Calculated properties

Sr2RhO2S2 (space group Imm2), +3% biaxial strain in the (001) plane, other dimensions held by MACE-MPA-0 (machine-learned potential) (remark: doubtful: it relaxed to a cell whose proportions differ from the given one's by over 8%) => E_strain 15.30 meV atom⁻¹, mean in-plane stress (negative in compression) 3.919 GPa
tetragonal HfSnO4 (space group No. 115) by DFT (LDA) => formation enthalpy -2.88 eV atom⁻¹
rhombohedral InAlO3 (space group No. 155) by DFT-PBEsol (remark: doubtful) => direction-averaged hole mass mh (harmonic mean) 1.742 m0
SmMn6Sn4Ge2 (space group P6/mmm) by DFT-PBE => atomic volume 16.8 Å^3/atom